First-principles data

According to r2SCAN+rVV10, the band of the free S-H stretch of hydrogen-bonded SH2 bonded to Zn (one mode per cell) at the reacting site after the step S-H* + HfCl4 → S-HfCl3* + HCl on zincblende ZnS(110) surface with one H2S adsorbed per surface Zn atom and 1/3 of the molecules dissociated to SH + H (lateral cell size 1.2 nm²) (remark: the product may have lower forms) has a mean length of the stretching bonds of 1.349 Å and a Cartesian force constant between the bond's two atoms (along the bond) of 24.0 eV/Å².
At the PBEsol ΔSCF on r2SCAN+rVV10 geometries level, a C atom (in a molecule with no bond to the surface; bonded to 3 H and C; one of 6 alike) of intact adsorbed W(NtBu)2(NMe2)2 on β-Si3N4(0001) with 6.0 NH2 and 6.0 NH per nm² (coverage 0.67 per nm²) (remark: its lab check passed, but had no case like this) shows a core-level C 1s binding energy (from the vacuum level of the adsorbate-free surface, calibrated to one measured line) of 289.09 eV.
According to r2SCAN+rVV10, the etch step (*O)SiF3 + HF(g) + NH3(g) → *OH + NH3(g) + SiF4(g) (HF breaking the last Si-O back bond, with NH3 as the proton's relay; once the site has reacted with 2 HF) on amorphous SiO2 with 4.1 OH per nm² (at a site where one Si atom starts bonded to F at 1.57, F at 1.57, F at 1.57, O at 1.59 Å, 1.45 nm² cell) (remark: one patch of a glass that a learned potential made; one site of one small amorphous model; the saddle covers only a later part of the step; the saddle may be that of another motion; the surface is metastable, as it has a lower form) has a zero-point correction to the activation barrier (from the start of the path) of -0.09 eV.
At the RPBE//rev-vdW-DF2 level, the reaction Ru(cymene)(tmm)* + O* → Ru(CH2C(CH)CH2)(cymene)* + OH* on Ru(0001) precovered with 5.0 O per nm² (1.59 nm² cell, cymene: p-cymene, tmm: trimethylenemethane) (remark: the clean surface's cell may differ in width) shows an energy of the transition state less that on the clean surface, both relative to the gas of 0.60 eV.